Simulation summary

gas-phase dissociation Ga(O)Me → GaMe + O
functional: CCSD(T)//ωB97X-D3(BJ)
remark: not checked against measurements
bond dissociation energy at 0 K: 4.45 eV

gas-phase dissociation GeMe3(acac) → GeMe2(acac) + CH3, acac: acetylacetonato
functional: B2GP-PLYP-D3(BJ)//ωB97X-D3(BJ)
remark: not checked against measurements
bond dissociation energy at 0 K: 2.47 eV

gas-phase ReO₃Cl fragmenting into ReO₃ and atomic chlorine
functional: CCSD(T)//ωB97X-D3(BJ)
remark: not checked against measurements; some of this molecule's thresholds have a large triples correction
bond dissociation energy at 0 K: 4.15 eV

the gas-phase dissociation MoO2Cl(OiPr) → MoO2(OiPr) + Cl
functional: B2GP-PLYP-D3(BJ)//ωB97X-D3(BJ)
remark: not checked against measurements
bond dissociation energy at 0 K: 4.46 eV

gas-phase MoH₂Cl₄ fragmenting into MoH₂Cl₃ and atomic chlorine
functional: ωB97M-V//ωB97X-D3(BJ)
remark: not checked against measurements; the neutral has a lower form
bond dissociation energy at 0 K: 1.72 eV

the gas-phase dissociation Te(iPr)2 → Te(iPr) + iPr
functional: ωB97M-V//ωB97X-D3(BJ)
remark: not checked against measurements; a structure keeps a stray imaginary mode
bond dissociation energy at 0 K: 2.02 eV

gas-phase dissociation AsMe → As + CH3
functional: B2GP-PLYP-D3(BJ)//ωB97X-D3(BJ)
remark: not checked against measurements
bond dissociation energy at 0 K: 2.31 eV

the gas-phase dissociation WF5(SMe) → WF4(SMe) + F
functional: PBE0-D3(BJ)//ωB97X-D3(BJ)
remark: not checked against measurements
bond dissociation energy at 0 K: 4.08 eV